rev-vdW-DF2 with HSE06 band edges run on α-quartz GeO2 (P3_121, trigonal), point defect Ti_i, μi = μi(pure element) for every species (remark: a lower state may be missing; not checked against measurements) finished: energy of defect formation with the Fermi level at the gap centre = -4.25 eV, equilibrium charge state for a mid-gap Fermi level = 2 e
HSE06 at r2SCAN's lattice run on α-Al2O3, point defect Si_Al, C3-symmetric defect with net charge -1 finished: average Si–O bond length over 3 bonds to the defect Si = 1.712 Å